Q: What does HSE06 on r2SCAN geometries give for an O atom (neighbours Ga at 1.87 Å (which has 4 O), Zn at 1.97 Å (3 O), In at 2.17 Å (5 O), Zn at 2.34 Å (3 O); 2.69 Å from the defect) at interstitial H (charge -1; as H on metal; nearest metals Zn at 1.6 Å, Zn at 1.8 Å, Zn at 3.3 Å, Ga at 3.4 Å and Ga at 3.7 Å) in low-density amorphous InGaZnO4 (5.24 g/cm³) (remark: such values missed their lab check; a learned potential made the glass; usually not the lowest form at this charge; the sign means little, as η is near 1)?
A: The C_Q (e²qQ/h) of ¹⁷O is 2.60 MHz and the quadrupolar asymmetry parameter η_Q is 0.87.